Calculated properties

Compound  Case  Functional  Remark  Stable charge state q at E_F = E_V (amorphous InGaZnO4) [e]  Defect charge state with the Fermi level at the conduction band edge of amorphous InGaZnO4 [e]
C_O point defect close to the interface of amorphous SiO2 on amorphous InGaZnO4  6.4 Å into the a-InGaZnO4 from interface 2  TASK  one site in one model; shallow levels aren't counted; includes a wider rearrangement of the stack; its depth differs with its charge  6  2
missing gallium atom with 3 added H near the interface of amorphous Al2O3 on amorphous InGaZnO4  2.2 Å into the a-InGaZnO4 from interface 1  TASK  one site in one model; shallow levels aren't counted; the passivant doesn't stay bonded at the defect; the defect moves or rebonds away from this site; includes a wider rearrangement of the stack; its depth differs with its charge  2  0.00
C_O point defect close to the interface of amorphous HfO2 on amorphous InGaZnO4  6.1 Å into the a-InGaZnO4 from interface 1  TASK  one site in one model; shallow levels aren't counted; includes a wider rearrangement of the stack  6  4